DFT results

Formula & Space group & Case & Method & Remark & Result \\
\hline
nickel germanide & - & (001)-oriented film, ~9 Å thick, outermost Ge replaced by Si & DFT (PBE) & doubtful & density of states within about 0.2 eV of the Fermi level 0.507 states/eV per atom \\
hexagonal ReB2 & P63/mmc & - & DFT (PBEsol) & - & density of states within about 0.2 eV of the Fermi level 0.212 states/eV per atom \\
AlZr & #187 & - & r2SCAN meta-GGA & - & density of states within about 0.2 eV of the Fermi level 1.082 states/eV per atom; mean Fermi velocity 3.643 10⁵ m/s \\
TaNbN(11$\bar{2}$0) surface & #156 & 6.2-Å-thick slab & r2SCAN meta-GGA & - & density of states within about 0.2 eV of the Fermi level 0.688 states/eV per atom \\
Ni$_{2}$AgSn(110) surface & #225 & 6.5-Å-thick slab & DFT (PBEsol) & - & density of states within about 0.2 eV of the Fermi level 0.742 states/eV per atom \\
NiCoPtAl$_{3}$ & #99 & - & DFT (PBE) & - & density of states within about 0.2 eV of the Fermi level 0.499 states/eV per atom \\
SrIn$_{2}$(10$\bar{1}$0) surface & #194 & 8.7-Å-thick slab & RPBE+D3 & - & density of states within about 0.2 eV of the Fermi level 0.840 states/eV per atom \\
WNbO$_{4}$(010) surface & #65 & 3.5-Å-thick slab & DFT (PBEsol) & - & density of states within about 0.2 eV of the Fermi level 0.642 states/eV per atom \\